First-principles data

the aqueous conversion of [Ca(C3H2O4)(H2O)7] (square antiprismatic, singlet, ligand bound by 1 carboxyl O) to [Ca(C3H2O4)(H2O)5] (pentagonal bipyramidal, singlet, ligand bound by 2 carboxyl O) (balanced by liquid water; ligand, in any protonation state: malonate) was studied in ωB97M-V/SMD//B3LYP-D4 with no outer waters (remark: not checked against measurements), where its standard Gibbs free energy change at 25 °C equals -8.6 kJ mol⁻¹.

the gas-phase reaction Ta(NtBu)H3 → Ta(NtBu)H2 + H was studied in ωB97M(2)//PBE0-D3(BJ) (remark: not checked against measurements), where its enthalpy of bond dissociation at 298 K equals 338.0 kJ mol⁻¹.

The (C<sub>O</sub> + Mg<sub>Si</sub>) complex in α-quartz SiO<sub>2</sub> (charge 0, spin 1, about C1 symmetry, nucleus: Si with 4 O at 1.59 to 1.69 Å, 2.75 Å from the atom with the most spin) was studied in PBEsol on HSE06 geometries (remark: the ground state is unsure), where its spin density integrated over the atom's Voronoi cell equals 0.022 electrons.

Within PBEsol ΔSCF on r2SCAN+rVV10 geometries, a surface N atom (bonded to H and 2 Si, and to Al of the adsorbate; 0.9 Å below the adsorbate-free surface's top heavy atom) beside intact adsorbed AlMe2Cl on a-Si<sub>3</sub>N<sub>4</sub> with 4.3 NH<sub>2</sub>/nm² and 4.3 NH/nm² (at a coverage of 0.86/nm²) (remark: its lab check passed, but had no case like this; one small patch, and a learned potential made the glass; the surface is metastable, as it has a lower form) is found to have a binding energy E<sub>b</sub> of the nitrogen 1s level with respect to the vacuum level of the surface without adsorbates (calibrated to one measured line) of 402.26 eV and a ΔBE(N 1s) vs. the substrate peak of 1.09 eV.

Within LAK on r2SCAN geometries, a Ga atom (neighbours O at 1.82, 1.84 and 1.88 Å; nearest metal Ga at 2.58 Å; 1.98 Å from the defect) with the most spin in its sphere at an O vacancy (charge +1; the missing O was bonded to 3 Ga; nearest metals Ga at 1.8 Å, Ga at 2.0 Å, Ga at 2.4 Å, Ga at 2.8 Å and Zn at 3.4 Å) in InGaZnO<sub>4</sub> quenched into the amorphous state at 3 K ps⁻¹ (remark: a learned potential made the glass; this form is never the stable one in HSE06) is found to have a s-channel spin population in the atom's projector augmented-wave sphere of 0.083 electrons, a p component of the local spin magnetization in the PAW sphere of 0.120 electrons and a d-projected spin population within the atomic PAW sphere of 0.010 electrons.

the reaction H<sub>2</sub>O + SiCl(SiH<sub>3</sub>)<sub>3</sub> → HCl + Si(OH)(SiH<sub>3</sub>)<sub>3</sub> in aqueous solution (solutes in molecular (undissociated) form, 1 M in pure water, implicit solvation only) was studied in LC-ωPBE-D3(BJ)/SMD//B3LYP-D4 (remark: checked against only a few measurements), where its Δ<sub>r</sub>G(25 °C) equals 23.1 kJ mol⁻¹.

Within r2SCAN molecular dynamics, one impact of a neutral 15 eV Ar atom on Si(100)-2×1 fully covered by Br-Si-Si-Br dimers (incident along the normal, on a line that passes 0.93 Å from Br 2.1 Å above the top and 0.70 Å from Si at the top, slab at 0 K, depths below the host's highest atom, negative above it) (remark: one trajectory, not a mean) is found to have a potential energy change at 180.4 fs of 7.17 eV and a potential energy change at 516.4 fs of 6.25 eV.

Within RPBE, the interfacial hydrogen interstitial in coincidence-matched Al<sub>3</sub>Sc(111)/Ti(0001) (one solute per 0.87 nm² of interface, lattice-matched at 1:4 surface cells with a 0° twist, mismatch strain of -1.6% and -1.6% taken up by Ti) (remark: the same calculation in r2SCAN missed its lab check; an idealized interface, with no sites tried inside the Ti; the conductor would break within itself first) is found to have a ΔW<sub>sep</sub> per solute atom (Rice-Wang), solute on the Ti fracture surface, negative for embrittlement of -0.48 eV.

An ordered monolayer of the phosphonic acid C6H7O3P (R-PO(OH)2 → RPO3* + H2, R = phenyl) on bare Mo(110) (4.09 molecules per nm², 2 per cell) was studied in rev-vdW-DF2 (remark: this kind of calculation missed its lab check), where its SAM thickness (uncoated surface's top atom to molecules' top atom, H atoms excluded) equals 7.1 Å.

Within rev-vdW-DF2, atomic Cl adsorbate/W(110) system is found to have a ZPE change on adsorption of 0.03 eV, a total net Bader charge summed over the adsorbate atoms of -0.59 e, a work function change upon adsorption at one adsorbate per 1.14 nm² of -0.11 eV and a highest harmonic vibrational frequency of the adsorbate of 244 cm-1.

Within transition-state theory with Eckart tunneling on ωB97M-V//ωB97X-D3(BJ), the gas-phase abstraction Ir(MeCp)(chd) + OH → Ir(cyclo[C(CH2)CHCHCHCH])(chd) + H2O (chd: 1,3-cyclohexadiene) (remark: not checked against measurements) is found to have a log10 k<sub>HPL</sub> at 100 °C (k in cm³/molecule/s) of -13.4, a log10 k<sub>HPL</sub> at 200 °C (k in cm³/molecule/s) of -13.3, a log10 k<sub>HPL</sub> at 300 °C (k in cm³/molecule/s) of -13.2 and a log10 k<sub>HPL</sub> at 400 °C (k in cm³/molecule/s) of -13.1.

Within ωB97X-D3(BJ), the gas-phase abstraction RuCl4 + SiCl3 → RuCl3 + SiCl4 (remark: a ground state's spin is unsure) is found to have an internuclear separation of the reacting Ru–Cl bond in the first reactant of 2.16 Å, a Mayer bond order of the first reactant's reacting ruthenium–chlorine bond of 1.10 and a q<sub>Hirshfeld</sub>(Ru) in the first reactant of 0.51 e.

Within ωB97M-V//ωB97X-D3(BJ), the gas-phase dissociation CF2ClI⁺ → CF2Cl⁺ + I (remark: not checked against measurements) is found to have a dissociation energy at 0 K of 0.40 eV.

Within r2SCAN on HSE06 geometries, the (La<sub>Hf</sub> + V<sub>O</sub>) complex in m-HfO<sub>2</sub> (charge +2, spin 1/2, on the O site with 3 Hf at a mean 2.08 Å, about C1 symmetry, nucleus: La with 8 O at 2.22 to 3.26 Å, part of the defect, 3.26 Å from the atom with the most spin) is found to have a spin density integrated over the atom's Voronoi cell of -0.004 electrons.

the gas-phase dissociation GeH3Me → GeH3 + CH3 was studied in r2SCAN-D4//ωB97X-D3(BJ) (remark: not checked against measurements), where its BDE at 0 K equals 3.06 eV.

Within DFT-r2SCAN, an O atom (bonded to 1 In and 2 Ga; 3.38 Å from the defect) at interstitial H (charge -1; as a hydroxyl; nearest metals In at 2.6 Å, In at 2.6 Å, Zn at 2.7 Å, In at 2.8 Å and In at 2.8 Å) in amorphous mixed oxide of indium, gallium and zinc in the atomic proportions 4:1:1 (remark: not checked against measurements; a learned potential made the glass; metals trap two of the electrons, and in HSE06 such forms are almost never as stable as charge +1; without the cell's charged background, about 0.2 eV higher per unit of positive charge; with the core hole its sign may differ) is found to have an initial-state O 1s core-level binding energy shift relative to the O average in the defect-free film of -0.58 eV and an initial-state contribution to the O 1s binding energy shift, referenced to the same atom with no defect present of -0.25 eV.